Computed values

monoclinic ordered Ba0.2Ca0.8Te [C2/m]
functional: PBEsol+D3
remark: doubtful: it includes the strain energy of another functional's geometry
ΔHf: -1.74 eV atom⁻¹

orthorhombic BiCaO2I [Cmcm]
functional: DFT (LDA)
direction-averaged hole mass mh (harmonic mean): 0.775 m_0

rhombohedral V2Ca3O8 [R-3m]
functional: DFT-PBEsol
ΔHf: -2.91 eV atom⁻¹
lab value: V2Ca3O8 (R3c): formation enthalpy -3782.5 kJ/mol (298 K)

rhombohedral ordered Ge0.0625Si0.9375 [R3], substitutional antimony impurity at the silicon site (Sb_Si) (site 5 of 7), sublattice concentration 1/30
functional: DFT (LDA)
DOS within ~0.4 eV of EF: 0.215 states/eV per atom

rhombohedral ordered InTe0.4Se0.4S0.2 [R3m], (11-20) slab, 6.2 Å thick layer
functional: DFT-HSE06
DOS within ~0.2 eV of EF: 0.304 states/eV per atom

HgAs2 [P-3m1], (10-11) surface, 11.1 Å film
functional: DFT-PBEsol
WF: 4.60 eV

RuCu2Al3 [P4/mmm], neutral C interstitial, 24-atom cell, from the pure elements
functional: r2SCAN+SOC
ΔEf: 2.95 eV

Nb3Ru4Al [P4/mmm], (110) surface, 8.7 Å film
functional: HISS
remark: doubtful: it includes the strain energy of another functional's geometry
surface energy: 2.48 J/m^2